DFT results

SrPd2AsBi [I4mm, no. 107]; r2SCAN; average DOS within approximately ±0.2 eV of the Fermi level 0.404 states/eV per atom
BaSrF4 [R-3m]; r2SCAN+rVV10; calculated energy gap 6.93 eV
FeCoO2 [P4/mmm], +1.5% biaxial strain in the (001) plane; PBEsol (remark: not the ground state); average DOS within approximately ±0.2 eV of the Fermi level 0.934 states/eV per atom; mean carrier speed at the Fermi energy 1.434 10⁵ m/s; spin polarization P close to the Fermi level -76.50 %; maximum spin magnetic moment on a single atom 3.694 μ_B; E(ε) − E(0) 3.705 meV/atom; mean in-plane stress σ_∥ (positive = tensile) 4.154 GPa
rocksalt SrSe; r2SCAN (remark: without LO-TO splitting); highest optical phonon frequency at Γ 136 cm-1 [measured: zone-centre TO phonon 141 cm⁻¹]